Computed values

Calculations on defect chalcopyrite Ga2HgS4 with r2SCAN+D4 yield a formation energy of -0.7 eV atom⁻¹.
Calculations on Ru2VGe in Fm-3m (on the r2SCAN structure) with RPA yield a formation energy of -0.4 eV atom⁻¹.